Computed values

compound; space group; method; remark; ΔE_mix vs. Imm2 Y2Sc4AlN7 and Imm2 In2Sc4AlN7 [meV atom⁻¹]
YInSc4AlN7; Imm2; SCAN; doubtful: it includes the strain energy of another functional's geometry; 8.749